DFT results

[HSE06 + one-dimensional multiphonon theory] m-HfO2, H_i-F_i associate, μ_tot(q = -1) = 1 μB, μ_tot(q = -2) = 0 μB, q = -1 in a metastable atomic configuration (remark: one charge is never the lowest (negative U); the pair isn't bound at some charges; the host also self-traps holes; from an extrapolated curve; other routes probably dominate; near or past the s-wave limit, so it only shows fast capture; depends on where the coupling is taken; such values missed their lab check badly, and real capture can be far faster): direct nonradiative multiphonon hole capture cross section at T = 300 K, initial charge state -2 = 2.9e-16 cm², direct nonradiative multiphonon hole capture cross section at T = 150 K, initial charge state -2 = 1.8e-16 cm², direct nonradiative multiphonon hole capture cross section at T = 450 K, initial charge state -2 = 6.7e-16 cm², Cp (300 K, direct multiphonon capture, defect charge q = -2 before capture) = 1.9e-09 cm³/s, apparent activation energy Eσ for hole capture at charge -2, from the cross-section near 300 K = 0.04 eV